DFT results

* Ca2ZnN (Cmcm): DFT-PBEsol energy of formation -0.6 eV per atom
* 1T-CrSe$_2$: DFT (r2SCAN) energy of formation -0.6 eV per atom
* hexagonal Al$_3$Ta$_2$Hf$_2$ (10$\bar{1}$0) (P6/mmm): DFT (r2SCAN) surface energy 2.2 J/m²
* cubic MoWV$_2$ (Fm$\bar{3}$m): DFT (r2SCAN) tensile strain at the peak stress 20 %, ideal tensile strength along a cube axis 31.3 GPa